Bi2Cd2RbCs (P4mm, no. 99) by DFT (PBEsol) -> bulk modulus B0 18 GPa
SnW2S5Te (Cm, no. 8) by PET-MAD-S 1.6+D3(BJ) (machine-learned potential) (remark: doubtful: it relaxed to a cell whose proportions differ from the given one's by over 8%) -> bulk modulus B0 44 GPa
MoMnFeGa (F-43m) by r2SCAN meta-GGA -> bulk modulus B0 253 GPa
Ta2W4Mo (R-3m) by PET-OMat-S (machine-learned potential) -> bulk modulus B0 261 GPa
Bi4As2S3 (P-3m1, no. 164) by rVV10 -> bulk modulus B0 45 GPa
SnPt6Ta (P4/mmm, no. 123) by r2SCAN meta-GGA -> bulk modulus B0 236 GPa
MnCaF6 (R-3, no. 148) by DFT (PBEsol) -> bulk modulus B0 12 GPa
Mo4SiC2P (P-6m2, no. 187) by PET-OMat-S (machine-learned potential) -> bulk modulus B0 211 GPa
Hf3FeCo2 (P-3m1) by MACE-MPA-0 (machine-learned potential) -> bulk modulus B0 142 GPa
PtCrHf2 (P4/mmm, no. 123) by HSE06 hybrid DFT -> bulk modulus B0 140 GPa
Sc2O3 (scandia) (P63/mmc, no. 194) by MACE-MPA-0+D3(BJ) (machine-learned potential) -> bulk modulus B0 167 GPa; vs expt.: Sc2O3 (Ia-3): bulk modulus = 154 GPa
FeRuZrSi (F-43m, no. 216) by optPBE-vdW -> bulk modulus B0 202 GPa
Pt2Mg (Fd-3m, no. 227), using the MgNi2 cell parameters by EAM (force field) -> bulk modulus B0 255 GPa
Ru2MnTi (P4/mmm, no. 123) by MACE-MPA-0 (machine-learned potential) -> bulk modulus B0 236 GPa
Pd2CuSn (P4/mmm) by optB88-vdW -> bulk modulus B0 140 GPa
chalcopyrite zinc germanium arsenide, at p = 0.5 GPa by PET-OMAD-S (machine-learned potential) -> bulk modulus B0 68 GPa
CoV4Nb (F-43m, no. 216) by r2SCAN meta-GGA (remark: doubtful) -> bulk modulus B0 178 GPa
Hg3S2Se (R3m, no. 160), using the Cd3S2Se cell parameters by r2SCAN meta-GGA -> bulk modulus B0 62 GPa
HfFeCd4 (F-43m) by SevenNet-l3i5 (machine-learned potential) (remark: not the ground state) -> bulk modulus B0 60 GPa
MgHg2O3 (Cmc21, no. 36) by DFT (PBEsol) -> bulk modulus B0 101 GPa
SnAl2ZnN4 (I-42m, no. 121) by DFT (PBEsol) -> bulk modulus B0 175 GPa
GaZn3Y4 (R-3m, no. 166) by PET-OMat-S (machine-learned potential) -> bulk modulus B0 58 GPa
In2Mn (P4/mmm, no. 123) by optPBE-vdW -> bulk modulus B0 58 GPa
Al2Ga4PSb5 (P3m1, no. 156) by SevenNet-0 (machine-learned potential) -> bulk modulus B0 47 GPa